Simulation summary

compound  space group  system  method  remark  result  measured
C  -  2D sheet, biaxially strained in plane by -1.5%  GFN1-xTB (tight binding)  -  energy relative to the unstrained cell 18.45 meV/atom; mean in-plane stress, positive in tension -7.823 N/m  -
Sr2MnO4  I4/mmm  -  LAK  -  largest spin moment on one atom 2.765 μB  ordered moment 2.42 μB (K2NiF4 type, for Mn, along c, neutron diffraction)
Sn2SbAuS5  P3m1  -  PBE  -  energy of formation -0.16 eV/atom  -
rhombohedral FeF3  -  -  LDA  not the ground state  net moment 1.25 μB/atom  -
D023 HfAl3  -  -  optB88-vdW  -  volume 17.2 Å³/atom  -
CoPd  C2/m  -  MEAM (force field)  -  volume 12.9 Å³/atom  -
WTe2  -  sheet  PBE0@PBE  -  ionization energy 5.17 eV  -
HfPt6Si6  P6/mmm  pressure: 10 GPa  CHGNet 0.3.0 (machine-learned potential)  -  volume 14.9 Å³/atom  -
rock-salt YS  Fm-3m  -  r2SCAN  -  calculated band gap 0.00 eV  band gap 0 eV (a metal, no gap)
MnFe2Ni3  Pmmm  under biaxial strain of -3.6% in the (100) plane  PBEsol  -  density of states within about 0.2 eV of the Fermi level 1.090 states/eV per atom; spin polarisation near the Fermi level 22.43 %; largest spin moment on one atom 2.315 μB; mean in-plane stress, positive in tension -17.85 GPa  -
ZnCd2WN4  Pc  under biaxial strain of -0.75% in the (001) plane  PBE  -  hole mass (harmonic mean over directions) 1.334 m_e  -
Nd2MnO4  I4/mmm  in the Nd2CuO4 lattice  PBE  -  mean distance to the nearest neighbour 2.164 Å; mean distance from the Mn site to its 4 nearest neighbours 1.975 Å  -
Ag9InAuBi  P3m1  -  AM05  doubtful  density of states within about 0.4 eV of the Fermi level 0.249 states/eV per atom  -
ordered In0.375Ga0.25Al0.375P  Cm  under biaxial strain of -0.75% in the (001) plane  LDA  doubtful: the result may owe much to the strain of another method's geometry  calculated band gap 1.25 eV  -
SnMoS4  Imma  pressure: 1.5 GPa  PBEsol  -  longest distance from Mo to its first shell of neighbours 2.414 Å; change in volume -4.109 %  -
YScInN3  C2/m  -  r2SCAN  -  volume 13.0 Å³/atom  -
zinc-blende CdSe  -  under biaxial strain of -0.75% in the (111) plane  PBEsol  -  lattice constant a 6.074 Å; density 5.674 g/cm³; mean distance to the nearest neighbour 2.629 Å; shortest distance from Cd to its first shell of neighbours 2.629 Å; longest distance from Cd to its first shell of neighbours 2.633 Å; strain normal to the (111) plane 0.691 %  unstrained CdSe (zincblende, F-43m): density 5.74 g/cm³ (300 K); unstrained CdSe (β (cubic), F-43m): a = 6.05 Å
ZrSnS4  -  sheet  rev-vdW-DF2  -  ionization energy 6.71 eV  -
Zr3Si3N8  Pm  in the Ge3Si3N8 lattice  PBE  doubtful  mean electron mass 0.96 m_e  -
NiAl5  C2/m  ε_[100] = -4.5%, uniaxial  PBE  -  volume 14.9 Å³/atom  -
Rb2SrSnIBr5  Pmmm  -  PBE  -  calculated smallest direct gap 1.415 eV  -
ordered PbHf0.8Zr0.2O3  Cmm2  -  MACE-MPA-0 (machine-learned potential)  -  energy of formation -2.70 eV/atom  -
Zr6AgGa2  P-62m  on the lattice of Zr6CoGa2  PBE  -  density of states within about 0.2 eV of the Fermi level 1.012 states/eV per atom  -
chalcopyrite AgGaSe2  -  under biaxial strain of -1.2% in the (001) plane  PBEsol  -  lowest optical phonon at the zone centre (negative if imaginary) 24.51 cm⁻¹  -
EuDyRh2As4  Immm  -  PBE+U  -  volume 20.1 Å³/atom  -
HfIr3Rh3As4  Amm2  -  PBE  -  volume 15.9 Å³/atom  -
ordered NbS0.25Se1.75  Pm  -  r²SCAN+rVV10  doubtful  density of states within about 0.4 eV of the Fermi level 0.656 states/eV per atom  -
BeSc2P2Te  P-6m2  -  r2SCAN  -  volume 24.2 Å³/atom  -
SrTiO3  R3m  in the BaTiO3 lattice  HSE06  -  calculated band gap 3.87 eV  unstrained SrTiO3 (cubic perovskite, Pm-3m): band gap 3.25 eV
SnSi5Ge6  C2  -  PET-MAD-S 1.6 (machine-learned potential)  -  lowest optical phonon at the zone centre (negative if imaginary) 78.53 cm⁻¹  -
Sb2SSeTe  R3m  under biaxial strain of -1.5% in the (0001) plane  r²SCAN+rVV10  -  volume 27.5 Å³/atom  -
PbSiC2  P3m1  -  PBEsol  -  volume 14.0 Å³/atom  -